DFT results

1. rhombohedral CsTlO2 (R-3m, #166): r2SCAN meta-GGA relative mass loss Δm/m0 for the first O2 release step 4.3 %
2. tetragonal Cs3MnO4 (I-42m, #121): a search for the first decomposition (r2SCAN+U), in part estimated by learned potentials relative mass loss Δm/m0 for the first O2 release step 3.1 %
3. monoclinic Cs2RbMnO4 (P21/m, #11): r2SCAN+U relative mass loss Δm/m0 for the first O2 release step 1.4 %
4. Cu2Mg(PO4)2 (P1): r2SCAN meta-GGA relative mass loss Δm/m0 for the first O2 release step 3.0 %
5. rhombohedral K4Pt3O8 (R-3m, #166): r2SCAN meta-GGA relative mass loss Δm/m0 for the first O2 release step 2.9 %
6. tetragonal LiNiO2 (I41/amd, #141): r2SCAN+U relative mass loss Δm/m0 for the first O2 release step 8.2 %
7. RaBa2(O2)3 (I4/mmm): r2SCAN meta-GGA relative mass loss Δm/m0 for the first O2 release step 5.4 %
8. orthorhombic Ra2NdFeO5 (Ima2, #46): r2SCAN+U relative mass loss Δm/m0 for the first O2 release step 3.3 %
9. monoclinic Li2BaPbO4 (C2/m, #12): r2SCAN meta-GGA relative mass loss Δm/m0 for the first O2 release step 1.5 %
10. Cs2Na3TlO4 (Ibam): r2SCAN meta-GGA relative mass loss Δm/m0 for the first O2 release step 2.7 %
11. BiO(PO4) (C2/c): r2SCAN meta-GGA relative mass loss Δm/m0 for the first O2 release step 5.0 %
12. tetragonal Ni4CoO4(PO4) (I-4m2, #119), species: O2, start: crystal: r2SCAN meta-GGA relative mass loss Δm/m0 for the first O2 release step 2.5 %
13. monoclinic Ra2PbO4 (C2/m, #12): r2SCAN meta-GGA relative mass loss Δm/m0 for the first O2 release step 2.2 %
14. TlRa2PaO6 (R-3): r2SCAN meta-GGA relative mass loss Δm/m0 for the first O2 release step 2.4 %
15. K4PbO4 (Cmcm): r2SCAN meta-GGA relative mass loss Δm/m0 for the first O2 release step 3.7 %
16. orthorhombic Ra3BaCo4O12 (Imm2, #44): r2SCAN+U relative mass loss Δm/m0 for the first O2 release step 1.3 %
17. rhombohedral K4Pb3O8 (R-3m, #166): r2SCAN meta-GGA relative mass loss Δm/m0 for the first O2 release step 1.3 %
18. orthorhombic Sr2NdFeO5 (Ima2, #46): r2SCAN+U relative mass loss Δm/m0 for the first O2 release step 5.3 %
19. triclinic Rb3NaPbO4 (P-1, #2): r2SCAN meta-GGA relative mass loss Δm/m0 for the first O2 release step 2.9 %
20. tetragonal CsTl2LaO5 (P4/mmm, #123): r2SCAN meta-GGA relative mass loss Δm/m0 for the first O2 release step 3.5 %
21. orthorhombic LiTlCaO3 (Imm2, #44): a search for the first decomposition (r2SCAN), in part estimated by learned potentials relative mass loss Δm/m0 for the first O2 release step 1.6 %
22. triclinic Na3CaBiO5 (P-1, #2): r2SCAN meta-GGA relative mass loss Δm/m0 for the first O2 release step 2.0 %
23. TlInO2Cl2 (Pmm2), species: O2, start: crystal: r2SCAN+rVV10 relative mass loss Δm/m0 for the first O2 release step 1.9 %
24. monoclinic Cs3VO(CO3)(O2)2 (Cm, #8): r2SCAN meta-GGA relative mass loss Δm/m0 for the first O2 release step 5.4 %
25. Ba2NiRhO6 (Fm-3m), species: O2, start: crystal: r2SCAN+U relative mass loss Δm/m0 for the first O2 release step 1.5 %